Simulation summary

Q: What does ωB97M-V//r2SCAN+rVV10 give for the reaction H2(g) + Cl* → H* + HCl(g) (exchange with a surface group; the two bonds swap partners) at a surface Si atom that is rebonded to a step on Cl-covered Si(001)-2×1 with rebonded SB steps (4.73 nm² cell) (remark: not checked against measurements)?
A: The adsorption energy before reaction (negative if bound) is -0.14 eV, the reaction energy (from the separated reactants to the separated products) is 0.71 eV and the reaction energy (from the separated reactants to the adsorbed products, before desorption) is 0.72 eV.

Q: What does RPBE//r2SCAN+rVV10 give for the etch step (*O)SiF3 + HCl(g) → *OH + SiClF3(g) (HCl breaking the last Si-O back bond) on α-cristobalite SiO₂(101) at a single-silanol coverage of 4.9 groups/nm² (lateral cell size: 1.63 nm²) (remark: not checked against measurements)?
A: The adsorption energy before reaction (negative if bound) is -0.05 eV, the reaction energy (from the separated reactants to the separated products) is 0.22 eV, the reaction energy (from the separated reactants to the adsorbed products, before desorption) is 0.35 eV and the desorption energy of the gaseous product is -0.13 eV.